Q: What does rev-vdW-DF2//r2SCAN+rVV10 give for tricarbonyl(trimethylenemethane)ruthenium adsorbed on a full inhibitor layer of aniline (bound by aniline → C6H6N* + ½ H2; 2.7 per nm²), less one molecule per cell, on clean W(110) (1.48 nm² supercell) (remark: not checked against measurements)?
A: The molecular E_ads, negative for exothermic adsorption is -2.69 eV.

Q: What does r2SCAN+rVV10 give for Mo(CO)6 adsorbed on HfO₂ (amorphous, bare surface) (1.19 nm² supercell) (remark: one patch of a glass that a learned potential made)?
A: The molecular E_ads, negative for exothermic adsorption is -1.18 eV.

Task: estimate the optB88-vdW//r2SCAN+rVV10 result for tris(acetylacetonato)iridium adsorbed on bare TiN(100) (1.78 nm² cell) (remark: not checked against measurements; the adsorbed molecule has a nearly broken bond).
Answer: molecular E_ads, negative for exothermic adsorption -3.55 eV

Task: estimate the RPBE//r2SCAN+rVV10 result for RuO4 adsorbed on bare Ru(10-10) (0.92 nm² cell) (remark: not checked against measurements; a bond of the adsorbed molecule is much longer than in the gas; its electronic state is in doubt; r2SCAN+rVV10's magnetism here may be an artefact).
Answer: molecular E_ads, negative for exothermic adsorption -5.18 eV

Q: What does rev-vdW-DF2//r2SCAN+rVV10 give for bis(hexafluoroacetylacetonato)copper adsorbed on methylated amorphous SiO₂ as a model for SiOCH, with 2.8 Si–CH₃ nm⁻² and 1.4 OH nm⁻² (2.90 nm² supercell) (remark: not checked against measurements; one patch of a glass that a learned potential made; the slab may have a lower form)?
A: The molecular E_ads, negative for exothermic adsorption is -0.99 eV.

Task: estimate the optB88-vdW//r2SCAN+rVV10 result for tricarbonyl(trimethylenemethane)ruthenium adsorbed on a full inhibitor layer of butanoic acid (bound by nPrCOOH → C4H7O2* + ½ H2; 6.1 per nm²), less one molecule per cell, on bare Cu(111) (1.48 nm² cell) (remark: not checked against measurements).
Answer: molecular E_ads, negative for exothermic adsorption -0.54 eV